First-principles data

1. ZnWF6 (space group #148), Va_Zn⁰ defect, 32-atom host supercell, chemical potentials taken from the elemental phases: GAM energy of formation -1.12 eV
2. TaIrCo (space group #194), (10-10) face, 14.6 Å thick film: N12 WF 3.54 eV
3. Ag2ZnF5 (space group #63): MS-B86bl (remark: doubtful: it includes the strain energy of another functional's geometry) ΔEf -1.30 eV per atom
4. HfSi2 (space group C2/c), In substituting for Si (next to 4 Hf and 4 Si), 1 in 20: BEEF-vdW D(E) averaged from about 0.4 eV below to about 0.4 eV above EF 0.240 states/eV per atom
5. Pd4Au2Cu5 (space group #12), (001) face, 11.6 Å thick film: HSE06 calculated band gap 0.00 eV
6. Pt4SeS3 (space group Pm-3m): GFN1-xTB (tight binding) V/N 17.4 A^3/atom
7. MoPAs (space group #36), (010) face, 22.9 Å thick film: PBEsol D(E) averaged from about 0.2 eV below to about 0.2 eV above EF 0.271 states/eV per atom
8. Pd2Cu5 (space group #12): r2SCAN avg. distance from Cu to its 12 NNs 2.608 Å
9. hexagonal Laves phase YRu2: PBEsol calculated band gap 0.00 eV [experimental value: band gap = 0 eV (C14, a metal, no gap)]
10. K2LiSb (space group #63), Va_Li⁰ defect, simulation box of 32 atoms: r2SCAN average displacement of first-nearest-neighbor atoms away from the defect site 0.191 Å, greatest distance moved by any host atom 0.196 Å
11. Ca3Ga2Ge2 (space group #71), (010) face, 4.4 Å thick film: r2SCAN D(E) averaged from about 0.2 eV below to about 0.2 eV above EF 0.743 states/eV per atom
12. Mg4ScZn5 (space group #123): GAM (remark: doubtful: it includes the strain energy of another functional's geometry) ΔEf -0.05 eV per atom
13. At2Br (space group #5), 2D slab, 3 ML: HSE06+D3(BJ) CBM depth below vacuum 4.94 eV
14. Mg2Co3CuO8 (space group #160), Rh_Co defect, site fraction 1/6: HSE12s calculated gap between the highest occupied and lowest unoccupied levels 1.055 eV, net magnetic moment of the simulation cell (spin only) 4 μB, largest local spin magnetic moment μ_spin 0.871 μB
15. Cr4Fe5 (space group #139), (100) face, 8.3 Å thick film: r2SCAN (remark: doubtful: the cells may be in different spin or electronic states, so their differences needn't come from the stated change) largest local spin magnetic moment μ_spin 3.572 μB
16. α-vanadium pentoxide (space group #59): optPBE-vdW calculated largest Eg near the Fermi energy 1.770 eV, calculated gap between the highest occupied and lowest unoccupied levels 1.770 eV [experimental value: band gap = 2.2 eV]